Calculated properties

tetragonal Zn$_{2}$GeAs$_{2}$I$_{2}$ [P$\bar{4}$m2, #115] (temperature: 600, bands: hse06, carriers: electrons, doping: 19) was studied in strained cells' levels (r2SCAN, without spin-orbit coupling), where its electron DP constant equals 3.4 eV. Within strained cells' levels (r2SCAN, without spin-orbit coupling), Sn2TeSe [P21/m] (temperature: 900, bands: hse06, carriers: electrons, doping: 19) is found to have an electron DP constant of 4.3 eV. Within strained cells' levels (r2SCAN, without spin-orbit coupling), monoclinic Se$_{2}$S [P2$_{1}$/c, #14] (temperature: 900, bands: hse06, carriers: electrons, doping: 19) is found to have an electron DP constant of 2.6 eV. orthorhombic SnSe [Pnma, #62] was studied in strained cells' levels (r2SCAN, without spin-orbit coupling), where its electron DP constant equals 2.7 eV. Within strained cells' levels (r2SCAN, without spin-orbit coupling), triclinic AgAu$_{3}$O$_{6}$ [P1, #1] (temperature: 900, bands: hse06, carriers: electrons, doping: 19) is found to have an electron DP constant of 3.3 eV. rhombohedral CsScTe$_{2}$ [R$\bar{3}$m, #166] (temperature: 900, bands: hse06, carriers: electrons, doping: 19) was studied in strained cells' levels (r2SCAN, without spin-orbit coupling), where its electron DP constant equals 2.0 eV. monoclinic CaLa$_{2}$C$_{6}$ [P2$_{1}$/c, #14] (temperature: 900, bands: hse06, carriers: electrons, doping: 19) was studied in strained cells' levels (r2SCAN, without spin-orbit coupling), where its electron DP constant equals 2.9 eV. rhombohedral ordered In$_{0.5}$Ga$_{0.5}$Te [R3m, #160] (temperature: 600, bands: hse06, carriers: electrons, doping: 19) was studied in strained cells' levels (r2SCAN, without spin-orbit coupling), where its electron DP constant equals 1.9 eV. tetragonal BaLa$_{2}$ZnTe$_{5}$ [I4/mcm, #140] (temperature: 900, bands: hse06, carriers: electrons, doping: 19) was studied in strained cells' levels (r2SCAN, without spin-orbit coupling), where its electron DP constant equals 2.1 eV. tetragonal HgAl$_{2}$GeAs$_{4}$ [I$\bar{4}$2m, #121] (temperature: 600, bands: hse06, carriers: electrons, doping: 19) was studied in strained cells' levels (r2SCAN, without spin-orbit coupling), where its electron DP constant equals 6.7 eV. Within strained cells' levels (r2SCAN, without spin-orbit coupling), LN-type ZnSnO$_{3}$ (temperature: 300, bands: hse06, carriers: electrons, doping: 19) is found to have an electron DP constant of 7.9 eV. tetragonal Ba$_{4}$Bi$_{2}$O [I4mm, #107] was studied in strained cells' levels (r2SCAN, without spin-orbit coupling), where its electron DP constant equals 2.7 eV. rhombohedral In$_{2}$S$_{3}$ [R3m, #160] (temperature: 300, bands: hse06, carriers: electrons, doping: 19) was studied in strained cells' levels (r2SCAN, without spin-orbit coupling), where its electron DP constant equals 3.3 eV. Within strained cells' levels (r2SCAN, without spin-orbit coupling), tetragonal Hf$_{3}$Co$_{2}$Cu$_{2}$Sb$_{4}$ [P$\bar{4}$m2, #115] (temperature: 300, bands: hse06, carriers: electrons, doping: 19) is found to have an electron DP constant of 0.4 eV. Within strained cells' levels (r2SCAN, without spin-orbit coupling), cubic Au$_{3}$Ge$_{5}$P$_{6}$ [I$\bar{4}$3m, #217] (temperature: 900, bands: hse06, carriers: electrons, doping: 19) is found to have an electron DP constant of 2.0 eV. orthorhombic CsSn$_{2}$GeSb$_{3}$ [Pnma, #62] (temperature: 900, bands: hse06, carriers: electrons, doping: 19) was studied in strained cells' levels (r2SCAN, without spin-orbit coupling), where its electron DP constant equals 2.3 eV. Within strained cells' levels (r2SCAN, without spin-orbit coupling), MoSI [F-43m] (temperature: 900, bands: hse06, carriers: electrons, doping: 19) is found to have an electron DP constant of 2.6 eV. tetragonal BaSe$_{2}$ [I4/mcm, #140] (temperature: 600, bands: hse06, carriers: electrons, doping: 19) was studied in strained cells' levels (r2SCAN, without spin-orbit coupling), where its electron DP constant equals 0.9 eV. Within strained cells' levels (r2SCAN, without spin-orbit coupling), TlAlO3 [Pnma] (temperature: 300, bands: hse06, carriers: electrons, doping: 19) is found to have an electron DP constant of 3.6 eV. monoclinic AgAuSiSe$_{3}$ [Cc, #9] was studied in strained cells' levels (r2SCAN, without spin-orbit coupling), where its electron DP constant equals 3.5 eV. Within strained cells' levels (r2SCAN, without spin-orbit coupling), orthorhombic CsInSb$_{4}$ [Pnma, #62] (temperature: 600, bands: hse06, carriers: electrons, doping: 19) is found to have an electron DP constant of 3.5 eV. Within strained cells' levels (r2SCAN, without spin-orbit coupling), monoclinic KTl$_{3}$Te$_{2}$SeS [P2$_{1}$, #4] (temperature: 300, bands: hse06, carriers: electrons, doping: 19) is found to have an electron DP constant of 0.7 eV. NaInSb4 [Pnma] (temperature: 600, bands: hse06, carriers: electrons, doping: 19) was studied in strained cells' levels (r2SCAN, without spin-orbit coupling), where its electron DP constant equals 3.4 eV. orthorhombic BaHfTe$_{3}$ [Pnma, #62] (temperature: 600, bands: hse06, carriers: electrons, doping: 19) was studied in strained cells' levels (r2SCAN, without spin-orbit coupling), where its electron DP constant equals 1.7 eV.